We ran HSE06-D3(BJ)//r2SCAN+rVV10 on the etch step (*Ge)(*GeH)2Ge• + NF3(g) → (*Ge)(*GeH)2GeF + NF2(g) (the dangling bond taking F from NF3) on (110)-oriented germanium in which every top surface atom carries one H atom (1.36 nm² cell) (remark: its k-points omit Γ, so the gap may be too wide) and found that its vacuum-referenced energy of the slab's lowest unoccupied state after reaction and desorption of any volatile product is -2.89 eV. When the band of the Ir-H stretch of IrH bonded to 9 Ir (one mode per cell) at the reacting site before the step C5H5* + H* → CpH (earlier: CpH dissociates at a bond to H) on clean Ir(111) (1.0 nm² cell) is calculated with r2SCAN+rVV10 (remark: such values missed their lab check in r2SCAN+rVV10), the harmonic frequency is 2180 cm-1, the 0→1 transition wavenumber (Morse oscillator estimate) is 2094 cm-1 and the harmonic wavenumber ν̃ of the deuterated analogue (D instead of H) is 1546 cm-1. We ran ωB97X-D3(BJ) on the entrance-channel complex of the gas-phase WO(CH3O)2F2 + CH3OH → WO(CH3O)3F + HF protolysis (singlet) and found that its distance between the W and F atoms whose bond is broken in the reaction is 1.92 Å, its Mayer bond order (MBO) of the W–F bond cleaved during the reaction is 0.86, its distance between the H and O atoms whose bond is broken in the reaction is 0.97 Å, its Mayer bond order (MBO) of the H–O bond cleaved during the reaction is 0.94, its separation of the tungsten and oxygen atoms between which the reaction forms a bond is 2.42 Å and its Mayer bond index of the W-O bond that the reaction creates is 0.23. We ran r2SCAN on HSE06 geometries on the Ca_Ga-H_i associate in wurtzite GaN (P6_3mc, #186) (charge +1, spin 1/2, about C1 symmetry, nucleus: N with 3 Ga at 1.96 to 1.98 Å and 1 Ca at 2.28 Å, with the most spin) (remark: in a test radical the isotropic part was over 25% off the all-electron value) and found that its isotropic hyperfine parameter A_iso of ¹⁴N is 34.4 MHz and its ¹⁴N anisotropic hyperfine constant b (A∥ = a + 2b) is 25.4 MHz. We ran RPBE//r2SCAN+rVV10 on the ligand transfer F* + B(OCH3)3 → OCH3* + BF(OCH3)2, which hands OCH3 to a top Si atom (originally bonded to 3 O and 1 F) on α-cristobalite SiO2(101), θ(F) = 4.9 nm⁻² (1.63 nm² cell) (remark: r2SCAN+rVV10 missed its lab check on barriers) and found that its intrinsic barrier from the adsorbed state is 1.17 eV, its energy of the TS referenced to the separated reactants is 1.63 eV, its activation energy of the reverse reaction, measured from the adsorbed products is 1.19 eV and its Ea,overall (largest rise from any state to a later one, incl. desorption) is 1.63 eV. We ran r2SCAN meta-GGA on B on Al's site next to Hf on Al's site in wurtzite AlN (P63mc) (in its lowest form at each charge) (remark: not checked against measurements) and found that its algebraically smallest eigenvalue of Pij, the elastic dipole tensor, in the 0 charge state (positive if the crystal expands) is -6.9 eV, its P2 (q = 0), elastic dipole tensor eigenvalue with P1 ≤ P2 ≤ P3 (positive for expansion) is -0.8 eV and its highest principal component of the elastic dipole tensor, P_max (charge state 0, positive for expansion of the host) is 3.2 eV. When Li_Si in zircon-type ZrSiO4 is calculated with HSE06 hybrid DFT, the nearest-neighbour Li–O distance, charge state +3 is 1.82 Å, the displacement of Li from the lattice site in charge state +3 is 1.87 Å, the nearest-neighbour Li–O distance, charge state +2 is 1.76 Å, the displacement of Li from the lattice site in charge state +2 is 1.87 Å, the nearest-neighbour Li–O distance, charge state +1 is 1.76 Å and the displacement of Li from the lattice site in charge state +1 is 1.77 Å. We ran CCSD(T)//ωB97X-D3(BJ) on the gas-phase dissociative ionization e⁻ + AsMe2(OiPr) → AsMe(OiPr)⁺ + CH3 + 2 e⁻ (remark: not checked against measurements) and found that its thermodynamic threshold energy at 0 K is 9.82 eV.